Within DFT (PBEsol), Y3Sc2InN6 (No. 8) is found to have a reciprocal of the direction-averaged inverse hole effective mass of 0.617 m_0. W3Mo4 (No. 166) was studied in optB88-vdW, where its enthalpy of formation equals 0.38 eV atom⁻¹.